Computed values

amorphous InGaZnO$_4$ generated with a cooling rate of 270 K/ps, In atom (bonded to 5 O at 2.14 to 2.20 Å), pristine, quenched model 2
functional: r2SCAN with semicore states
remark: such values missed their lab check, which had only other elements; a learned potential made the glass
¹¹⁵In quadrupolar coupling constant C_Q: 336 MHz